formula  symmetry  system  theory  remark  result
Cu2O  Pn-3m  Nb on Cu's site  DD-RSH-CAM  this charge state isn't settled  Nb–O nearest-neighbour bond length for charge 0 1.74 Å; off-center distance of the Nb dopant, charge state 0 0.17 Å
MgAl2O4 spinel  Fd-3m  Nb on Al's site  HSE06  -  Nb–O nearest-neighbour bond length for charge +2 1.97 Å; off-center distance of the Nb dopant, charge state +2 0.00 Å; Nb–O nearest-neighbour bond length for charge +1 2.01 Å; off-center distance of the Nb dopant, charge state +1 0.00 Å; Nb–O nearest-neighbour bond length for charge 0 2.08 Å; off-center distance of the Nb dopant, charge state 0 0.00 Å